Computed values

[r2SCAN+D3(BJ)] C6N6O3 (P21/c), at 2 GPa: longest distance from N to its first shell of neighbours = 1.374 Å, change in volume = -11.24 %